Calculated properties

CuB2GeO6 (R-3, No. 148); MACE-MPA-0 (machine-learned potential); average volume per atom: 9 Å^3/atom